Calculated properties

Task: estimate the DFT (PBE) result for hexagonal CoSrKH6 [P63mc, no. 186].
Answer: magnetization M 0.00 μB/atom

Q: What does DFT (r2SCAN) give for RbEuCu2Se4 [P4mm] (remark: the magnetic order is undecided)?
A: The magnetization M is 0.83 μB/atom.

Q: What does r2SCANh give for tetragonal zinc indium sulfide (ZnIn2S4) [I-4, no. 82]?
A: The magnetization M is 0.00 μB/atom.

Task: estimate the DFT (r2SCAN) result for monoclinic VNaK2O4 [P21/m, no. 11].
Answer: magnetization M 0.00 μB/atom

Task: estimate the DFT (r2SCAN) result for cubic Ir7Mg4As6 [Im-3m, no. 229].
Answer: magnetization M 0.00 μB/atom

Q: What does DFT (r2SCAN) give for orthorhombic zinc germanium nitride (ZnGeN2) [Pmc21, no. 26]?
A: The magnetization M is 0.00 μB/atom.

Task: estimate the DFT (PBE) result for orthorhombic indium manganite (MnInO3) [Pnma, no. 62].
Answer: magnetization M 0.80 μB/atom

Q: What does DFT (PBE) give for SrCd2Sb2 [P-3m1]?
A: The magnetization M is 0.00 μB/atom.

Q: What does DFT (r2SCAN) give for CdTm2S4 thiospinel (remark: 4f moments left out)?
A: The magnetization M is 0.00 μB/atom.

Q: What does DFT (PBE) give for rhombohedral CrNiAgF6 [R3, no. 146]?
A: The magnetization M is 0.56 μB/atom.

Q: What does r2SCAN+U give for CsCoFeO4 [P312]?
A: The magnetization M is 0.00 μB/atom.

Q: What does DFT (r2SCAN) give for rhombohedral Zr2PTe2 [R-3m, no. 166]?
A: The magnetization M is 0.00 μB/atom.